Calculated properties

When a tin substitutional on magnesium (site 2 of 3) in Mg7In (P-6m2) (4.76% Sn substitution) is calculated with DFT-HSE06, the average DOS within approximately ±0.4 eV of the Fermi level is 0.369 states/eV per atom. We ran DFT-r2SCAN on a gallium substitutional on gold in A15 Nb3Au (1 out of 8) and found that its lattice parameter a is 5.212 angstrom, its mean dopant–neighbour distance over the 12 closest atoms is 2.855 angstrom and its volumetric strain based on volume per atom is -0.315 %. We ran DFT-PBEsol on ErAu4 (I4/m) and found that its net magnetization is 0.5 μB/atom. When BaAs3(1 0 0) (P2_1/c) (12.9 Å thin film) is calculated with DFT-PBEsol, the calculated Eg^dir is 1.023 eV.